DFT results

r²SCAN with semicore states run on InGaZnO4 quenched into the amorphous state at 270 K ps⁻¹, In atom (bonded to 5 O at 2.04 to 2.25 Å), defect-free quenched configuration #1 (remark: such values missed their lab check, which had only other elements; a learned potential made the glass) finished: indium-115 quadrupolar coupling C_Q = -247 MHz